First-principles data

Within HSE, orthorhombic NaO(1 0 0) surface [No. 71] (film 12.5 angstroms in thickness) is found to have an ionization energy of 4.0 eV. Within HSE, a neutral selenium vacancy (site 2 of 2) in trigonal Cd6SSe5 [No. 157] (cell size N_atoms = 36) is found to have a mean outward shift of the defect site's first shell of neighbours of -0.280 Å and a largest shift of a host atom of 0.809 Å. In substituting for Cr in VW4CrN6 [P3m1] (1 in 4) was studied in AM05, where its density of states within about 0.4 eV of the Fermi level equals 0.440 states/eV per atom, its spin polarisation near the Fermi level equals 9.88 %, its net spin moment of the cell equals 4.588 μB and its largest spin moment on one atom equals 1.429 μB. A neutral zinc vacancy in triclinic Rb2ZnP2Se6 [No. 2] (cell size N_atoms = 44) was studied in GGA-PBEsol, where its mean outward shift of the defect site's first shell of neighbours equals -0.042 Å and its largest shift of a host atom equals 1.417 Å. Within HSE, rhodium-site nickel in C15 LuRh2 [No. 227] (substituted fraction x = 1/16) (remark: doubtful: it includes the strain energy of another functional's geometry) is found to have a substitution energy of 0.6 eV. Within r2SCAN+rVV10, ZrTi6N7 [I4/mmm] is found to have a density of states within about 0.4 eV of the Fermi level of 0.413 states/eV per atom. Within HSE, orthorhombic V3B3C(0 0 1) surface [No. 63] (film 7.4 angstroms in thickness) is found to have a calculated band gap of 0.0 eV. Within GGA-PBEsol, the neutral silver self-interstitial in tetragonal Au12AgZn3 [No. 123] (32-atom supercell, referenced to the pure elements) is found to have a defect formation energy of 2.6 eV. tetragonal MoPd3 [No. 139] was studied in MEAM (force field), where its volume equals 15 Å³/atom. monoclinic CaLaAgTe3(0 1 0) surface [No. 11] (film 8.7 angstroms in thickness) was studied in HSE, where its calculated band gap equals 1.8 eV. Within SG4, Pd5In6 [C2/m] is found to have a density of states within about 0.4 eV of the Fermi level of 0.355 states/eV per atom. Pb5SnSeS5 [Pm] was studied in r2SCAN-L (remark: doubtful: it includes the strain energy of another functional's geometry), where its energy of formation equals -0.7 eV/atom.